Computed values

Hg6SeTe5 in Pm, neutral H interstitial (H(i)), calculated in a cell of 24 atoms / PBEsol / maximum host-atom displacement Δr_max: 0.842 Å
Sr2MgZn4Si3 in P-4m2, neutral N interstitial (N(i)), calculated in a cell of 30 atoms / r²SCAN / maximum host-atom displacement Δr_max: 0.598 Å
Hf2Zr2Co2In5 in P2/m, neutral Co-on-Zr antisite, 33-atom cell / r²SCAN (remark: doubtful) / maximum host-atom displacement Δr_max: 0.184 Å
Ti6PtSn2 in P-62m, neutral interstitial Ti (Ti(i)), calculated in a cell of 27 atoms / r²SCAN / maximum host-atom displacement Δr_max: 0.474 Å
Sr4PdZn3 in Pmm2, neutral interstitial Zn (Zn(i)), calculated in a cell of 32 atoms / r²SCAN / maximum host-atom displacement Δr_max: 0.605 Å
U2RhSi3 in P6/mmm, neutral C interstitial, 36-atom cell / PBEsol / maximum host-atom displacement Δr_max: 0.235 Å
Ti4GaGe7 in C2, neutral Ga vacancy, 48-atom cell / r²SCAN / maximum host-atom displacement Δr_max: 0.129 Å
Ba5SnS6 in C2/m, neutral Ar interstitial (Ar(i)), calculated in a cell of 36 atoms / HSE06 / maximum host-atom displacement Δr_max: 0.413 Å
Ba8IrO2 in P-1, neutral C interstitial (C(i)), calculated in a cell of 33 atoms / r²SCAN / maximum host-atom displacement Δr_max: 0.814 Å
Lu2O2Se (lutetium oxyselenide) in P63/mmc, neutral interstitial Lu (Lu(i)), calculated in a cell of 30 atoms / r²SCAN / maximum host-atom displacement Δr_max: 0.326 Å
galena (PbS) in Fm-3m, neutral Cu interstitial, 32-atom cell / r²SCAN / maximum host-atom displacement Δr_max: 0.305 Å
Ca4La2As3O2 in I4/mmm, neutral H interstitial (H(i)), calculated in a cell of 44 atoms / r²SCAN / maximum host-atom displacement Δr_max: 0.158 Å
RbNaPtF6 in P312, neutral Ar interstitial (Ar(i)), calculated in a cell of 27 atoms / r²SCAN / maximum host-atom displacement Δr_max: 0.126 Å
Ga4Al4N5As3 in Cm, neutral Ga vacancy (V(Ga)) (next to 2 N), calculated in a cell of 32 atoms / r²SCAN / maximum host-atom displacement Δr_max: 0.614 Å
La2Pd3Zn6 in P31m, neutral Zn interstitial, 33-atom cell / r²SCAN / maximum host-atom displacement Δr_max: 0.409 Å
BaSr2Ca4 in P3m1, neutral Ba-on-Ca antisite (next to 3 Ba, 6 Ca and 3 Sr), 28-atom cell / r²SCAN / maximum host-atom displacement Δr_max: 0.069 Å
K3Cu3P2 in R-3m, neutral He interstitial (He(i)), calculated in a cell of 32 atoms / r²SCAN / maximum host-atom displacement Δr_max: 0.603 Å
VB in Pnma, neutral N interstitial, 32-atom cell / r²SCAN / maximum host-atom displacement Δr_max: 0.424 Å
Sc2GaAlN4 in I-4, neutral N interstitial, 32-atom cell / r²SCAN / maximum host-atom displacement Δr_max: 0.617 Å
TiSiC2 in P-4m2, neutral H interstitial (H(i)), calculated in a cell of 32 atoms / r²SCAN / maximum host-atom displacement Δr_max: 0.168 Å
NiBi2O6 in Pnnm, neutral O vacancy (V(O)) (site 2 of 2), calculated in a cell of 36 atoms / r²SCAN / maximum host-atom displacement Δr_max: 0.306 Å
Ga6NPAs4 in Cm, neutral Ga vacancy (V(Ga)) (site 4 of 6), calculated in a cell of 36 atoms / r²SCAN / maximum host-atom displacement Δr_max: 0.887 Å
Cd2SnSi2O8 in C2/m, neutral interstitial Sn (Sn(i)), calculated in a cell of 26 atoms / r²SCAN / maximum host-atom displacement Δr_max: 1.575 Å
Cd4ZnS4Te in Imm2, neutral interstitial Cd (Cd(i)), calculated in a cell of 30 atoms / r²SCAN / maximum host-atom displacement Δr_max: 0.192 Å